Calculated properties

non-crystalline In–Ga–Zn oxide with [In]:[Ga]:[Zn] = 5:1:6, Zn atom (bonded to 4 O; 3.60 Å from the defect) at interstitial H (charge +1; as a hydroxyl; nearest metals In at 2.4 Å, Zn at 2.5 Å, In at 2.6 Å, In at 2.7 Å and In at 3.0 Å) | DFT-r2SCAN (remark: not checked against measurements; a learned potential made the glass; without the cell's charged background, about 0.2 eV higher per unit of positive charge; with the core hole its sign may differ) | initial-state ΔBE(Zn 1s) vs. the Zn mean in the defect-free film: 0.15 eV | initial-state Zn 1s core-level shift (CLS) from the same atom's binding energy in the pristine structure: 0.01 eV
single Pb atom adsorbed on Hf(0001) | DFT-PBEsol (remark: the same calculation in r2SCAN+rVV10 missed its lab check on metal adatoms) | adsorption energy referenced to the isolated gas-phase atom (negative if bound): -4.079 eV
rhombohedral perovskite lanthanum aluminate, v_La-N_O associate, ground-state structure at each charge state q | DD-r2SCAN (remark: rough, as the host's stress is far from linear; the supercell may bias an open shell's anisotropy; not checked against measurements) | P_min (q = +1, E_F at VBM), lowest principal value of the elastic dipole tensor P_ij (P > 0 for expansion): -1.5 eV | middle principal elastic dipole moment at charge +1, Fermi level at VBM (sign convention: positive expands the crystal): 5.0 eV | most positive principal value of the elastic dipole tensor for charge state +1, Fermi level pinned at the VBM (positive for an expansive defect): 8.7 eV
gas-phase dissociative ionization e⁻ + SiF4(NHMe2) → SiF4⁺ + HNMe2 + 2 e⁻ | CCSD(T)//ωB97X-D3(BJ) (remark: not checked against measurements) | minimum energy thermochemically required for the reaction at 0 K: 16.08 eV
copper dialuminide in I4/mcm, pair of substitutional manganese (replacing copper) and interstitial oxygen atoms, modelled in a 96-site supercell of the θ phase | PBEsol on rescaled r2SCAN geometries (remark: not checked against measurements; the functionals find different magnetic states) | binding energy of the lowest-energy configuration found (positive = attractive): 0.105 eV
SiH2(NEt2)2 adsorbed on fluorinated bixbyite Y2O3(111), with 3.1 bridging F per nm², molecular adsorbate, areal density 0.52 nm⁻² | r2SCAN+rVV10 | net QTAIM charge of the adsorbate: 0.04 e | vacuum-level change caused by the adsorbate: -0.03 eV
(100)-oriented β-ZrF4 surface, reaction Zr(OH)2* + 2 F* → Zr vacancy + ZrF2(OH)2(g) at a top Zr atom (originally bonded to 6 F), in-plane supercell area: 1.54 nm2 | RPBE//r2SCAN+rVV10 (remark: not checked against measurements) | etch product desorption energy: 1.08 eV
aqueous cleavage of the Si-C bond of SiF3-C≡CH (a cluster model of a low-k film, as made or after a plasma) by OH⁻, extra explicit waters: 3, etchant: 1 M, mechanism: associative, path: alternative to the lowest found | PBE0-D3(BJ)/SMD//B3LYP-D4 (remark: this method missed its lab check; rough, as a constrained structure stands in for a saddle) | Gibbs free energy barrier at 25 °C (largest rise from the reactants or any preceding minimum): 83.6 kJ mol⁻¹
the reaction Al(CH3)2Cl2* → Al(CH3)Cl2* + CH3* on Al-terminated NiAl(100) | rev-vdW-DF2 (remark: this method missed its lab check; the barrier may be too low, as DFT didn't follow the whole path) | forward barrier E_a,fwd, referenced to the adsorbed reactant: 0.09 eV
bare RuAl(110), ordered monolayer of the amine C8H19N (R-NH2 → RNH2*, R = octyl), 3.19 molecules per nm², 2 per cell | rev-vdW-DF2 (remark: this kind of calculation missed its lab check; r2SCAN+rVV10's magnetism here may be an artefact; such changes were mostly too negative) | coating-induced work function change: -2.31 eV
Ti2AlN in P63/mmc, Fe_i defect | PBEsol on r2SCAN geometries (remark: not checked against measurements) | heat of solution of Fe from bulk iron: 1.91 eV
amorphous ternary oxide containing indium and gallium in a mole ratio of 1 to 1, O atom (bonded to 3 Ga at 1.84 to 1.90 Å), pristine structure from quench run 5 | DFT-r2SCAN (remark: such values missed their lab check; a learned potential made the glass) | ¹⁷O C_Q: 5.62 MHz | EFG asymmetry parameter η: 0.43
non-crystalline In–Ga–Zn oxide with [In]:[Ga]:[Zn] = 2:1:3, O atom (of a hydroxyl; neighbours Ga at 1.91 Å (which has 4 O), Zn at 2.23 Å (5 O), In at 2.30 Å (6 O); H at 1.012 Å; 1.01 Å from the defect) at interstitial H (charge +1; as a hydroxyl; nearest metals Ga at 2.2 Å, Zn at 2.4 Å, Zn at 2.6 Å, Ga at 2.9 Å and In at 2.9 Å) | r2SCAN ΔSCF (remark: a learned potential made the glass; without the cell's charged background, about 0.2 eV higher per unit of positive charge) | E_B(O 1s) − ⟨E_B(O 1s, defect-free film)⟩: 1.71 eV
am-SiO2 with a surface F concentration of 4.1 at./nm², N atom (bonded to 2 C and Hf, and to Si of the surface) of intact adsorbed HfCp(NMe2)3, θ = 0.69 nm⁻² | PBEsol ΔSCF on r2SCAN+rVV10 geometries (remark: its lab check passed, but had no case like this; one small patch, and a learned potential made the glass; the surface is metastable, as it has a lower form) | N 1s BE (vs. E_vac of the adsorbate-free surface, one-point calibration to experiment): 405.09 eV
As vacancy near the interface of Al2O3 on As-terminated GaAs(001), 6.5 Å into the GaAs from interface 1, the upper As-terminated (001) face of GaAs against Al2O3, at a site bonded to 4 Ga | DFT-r2SCAN (remark: one site in one model; a metastable level in HSE06; the defect moves or rebonds away from this site; not converged with the cell's size; the same calculation in HSE06 missed its lab check) | (-1/-2) charge transition level above the VBM of GaAs: 0.65 eV | (-2/-3) charge transition level above the VBM of GaAs: 0.35 eV
β-Si3N4(0001) with F and NH coverages of 6.0 and 6.0 nm⁻², respectively, reaction Si* + F* + Htfac(g) → Si(tfac)* + HF(g) (tfac = trifluoroacetylacetonate) at a top Si atom (originally bonded to 3 N and 1 F), in-plane supercell area: 1.50 nm2 | RPBE//r2SCAN+rVV10 (remark: not checked against measurements) | ΔE_rxn for the ligand-uptake step: 1.42 eV
non-crystalline In–Ga–Zn oxide with [In]:[Ga]:[Zn] = 1:4:1, O atom (bonded to 1 In, 1 Ga and 1 Zn; 3.18 Å from the defect) at interstitial H (charge +1; as a hydroxyl; nearest metals Ga at 2.4 Å, In at 2.7 Å, Ga at 3.0 Å, Zn at 3.1 Å and Ga at 3.4 Å) | LAK on r2SCAN geometries (remark: such values missed their lab check; a learned potential made the glass) | ¹⁷O C_Q: 5.22 MHz
c-boron nitride, Cr_B defect, total magnetic moment 4 μB for q = -1 and 5 μB for q = -2 | HISS (remark: such values missed their lab check) | luminescence band width at 0 K for capture of a hole by the defect with charge -2: 0.58 eV
Ga-As bond breaking by HF(aq) in GaAs modeled as a Ga(OH)2(H2O)-AsH2 cluster, explicit solvation by 6 extra H2O, etchant conc. 1 M, alternate mechanism to the lowest found, via initial addition of the new ligand to the metal | LC-ωPBE-D3(BJ)/SMD//B3LYP-D4 (remark: this method missed its lab check; the metal has fewer neighbors than in many solids, so may react far more easily than its film; the metal may hold too few waters; ωB97M-V's barriers on metals are below measured ones) | Gibbs free energy barrier at 25 °C (largest rise from the reactants or any preceding minimum): 65.5 kJ mol⁻¹
gaseous Ru(C4H6), name: (butadiene)ruthenium | binary-encounter-Bethe (BEB) theory on G0W0 levels//ωB97X-D3(BJ) (remark: not checked against measurements) | total electron-impact ionization cross section Q_ion(50 eV): 19.7 Å² | total electron-impact ionization cross section Q_ion(70 eV): 20.2 Å² | total electron-impact ionization cross section Q_ion(100 eV): 19.3 Å² | total electron-impact ionization cross section Q_ion(200 eV): 15.1 Å² | total electron-impact ionization cross section Q_ion(500 eV): 8.81 Å² | total electron-impact ionization cross section Q_ion(1000 eV): 5.32 Å²
wurtzite CdSe, space group P6₃mc (No. 186), doped with I at 2.78% of the Se sites (4.9×10^20 cm^-3), without spin-orbit coupling, r2SCAN+rVV10 cell size and shape kept as before doping, periodically spaced neutral dopants | HSE06 on r2SCAN geometries (remark: not checked against measurements) | Fermi level position with respect to the conduction band edge (E_F − E_c): 1.112 eV
the reaction Ir(EtCp)(chd)* → Ir(cyclo[CH2CHCHCHCHCH])(EtCp)* + H* on Ir(111) precovered with 3.7 NH per nm², 1.61 nm² cell, chd: 1,3-cyclohexadiene | RPBE//rev-vdW-DF2 (remark: the layer has a lower arrangement that the search missed; the search may have missed a lower arrangement of the layer; the reactant is unbound in this method, so this means little) | forward barrier E_a,fwd, referenced to the adsorbed reactant: 1.29 eV
InAlP2 (P-4m2) with 6.25% of the P sites occupied by Si (1.4×10²¹ cm⁻³), ordered-alloy model without spin-orbit coupling, periodic arrangement of neutral dopant atoms, undoped bulk r2SCAN cell dimensions | TASK on r2SCAN geometries (remark: not checked against measurements) | Fermi level position below the valence band maximum of the undoped host at the same hole concentration with a jellium background: 0.303 eV
protonolysis reaction BCl2OCH3(g) + CH3OH(g) → BCl(OCH3)2(g) + HCl(g) | ωB97M-V//ωB97X-D3(BJ) | enthalpy change from reactants to products at 298 K: -55.9 kJ mol⁻¹ | reaction Gibbs free energy (T = 100 °C, p = 1 bar): -47.2 kJ mol⁻¹ | reaction Gibbs free energy (T = 200 °C, p = 1 bar): -44.8 kJ mol⁻¹ | reaction Gibbs free energy (T = 300 °C, p = 1 bar): -42.5 kJ mol⁻¹ | reaction Gibbs free energy (T = 400 °C, p = 1 bar): -40.2 kJ mol⁻¹
wurtzite ZnO in P63mc, Ag on Zn's site next to S on O's site, charge 0, spin 1/2, about C3v symmetry, nucleus: Zn with 3 O at 1.95 to 1.96 Å and 1 S at 2.27 Å, 3.78 Å from the atom with the most spin, mean of 3 alike | DFT-HSE06 (remark: the isotropic part lacks core polarization) | ⁶⁷Zn HFC tensor eigenvalue of least magnitude: -2.92 MHz | intermediate-magnitude principal value of the ⁶⁷Zn hyperfine tensor: -3.93 MHz | largest-magnitude principal value of the ⁶⁷Zn hyperfine tensor: -5.40 MHz
sixth transition state in the aqueous cleavage of the Si-N bond of Si(NH2)3-N(SiH3)2 (a cluster model of silicon nitride) by HF with H3PO4, 3 further explicit waters, etchant at 1 mol/L, its parts already together, associative path; at this point: H transfer | B3LYP-D4/C-PCM | length of the Si–N bond to the leaving group: 1.819 Å | magnitude of the imaginary frequency ν‡: 454 cm-1
an As vacancy near the interface of pseudomorphic Al0.25Ga0.75As on GaAs(001), 7.8 Å into the Al0.25Ga0.75As from interface 2, at a site bonded to 1 Al + 3 Ga | HISS (remark: one site in one model; the same calculation in HSE06 missed its lab check) | (+3/+1) charge transition level above the VBM of GaAs: 0.09 eV | (+1/-1) charge transition level above the VBM of GaAs: 0.94 eV
bimolecular gas-phase abstraction step NH2 + Ti(CH3)Cl3 → NH3 + Ti(CH2)Cl3 | ωB97M-V//ωB97X-D3(BJ) | Eckart tunnelling factor κ at 100 °C for the highest TS: 7.9 | Eckart tunnelling factor κ at 200 °C for the highest TS: 3.5 | Eckart tunnelling factor κ at 300 °C for the highest TS: 2.4 | Eckart tunnelling factor κ at 400 °C for the highest TS: 1.9
zinc-blende indium phosphide, v_In-P_In associate, charge -1, atom: P with 4 P at 2.18 to 2.26 Å, part of the defect | HSE06 ΔSCF on r2SCAN geometries (remark: such values missed their lab check, which had only other elements; one k-point can split like atoms by about 0.3 eV) | P 2p BE shift vs. pristine crystal: 2.94 eV
reaction Ni(tmeda)Cl* → Ni(tmeda)* + Cl* on Ni(111), tmeda: tetramethylethylenediamine | rev-vdW-DF2 (remark: this method puts whole depositions too far uphill) | reaction energy relative to isolated adsorbed species, without coadsorbate interactions: -0.17 eV
third transition state in the aqueous cleavage of the Mo-O bond of MoO2(OH)-OMoO2OH (a cluster model of MoO3) by oxalic acid, 3 further explicit waters, etchant at 1 mol/L, a path on which the metal first binds the new group; at this point: Mo-O breaks | B3LYP-D4/C-PCM | length of the Mo–O bond to the leaving group: 3.169 Å | magnitude of the imaginary frequency ν‡: 46 cm-1
MgZn7Se8 in F-43m, Pb_Mg defect, ordered phase of the alloy | r2SCAN with HSE06 band edges (remark: a further charge may be stable) | maximum stable charge state, q_max: 2 e | lowest stable charge state q: 0.00 e